r²SCAN+rVV10 gives Fm-3m NbN(100) on P3m1 CuScS2(11-20) a shortest nearest-neighbour distance across the interface of 2.20 Å and an interface dipole of -1.13 eV.
r²SCAN+rVV10 gives antimony telluride (0001) with a chromium tetraboride (001) overlayer (remark: this method failed a lab check: work of separation) a work of separation of 0.90 J/m2.
r²SCAN+rVV10 predicts that 4H silicon carbide (10-10) with a hexagonal niobium nitride (10-10) overlayer (remark: this method failed a lab check: work of separation) has a work of separation of 1.79 J/m2.
DFT-r2SCAN predicts that Al in place of Ge or Si at the interface of Ge on Si0.25Ge0.75(001) (1.59×10¹⁴ per cm²) (remark: the alloy is an ordered stand-in) has a bulk-to-interface segregation energy ΔE_seg (Si0.25Ge0.75 bulk reference) of -0.13 eV, an energy change on moving the impurity from bulk germanium to the interface of 0.03 eV and a partitioning energy (bulk Ge minus bulk Si0.25Ge0.75) of -0.16 eV.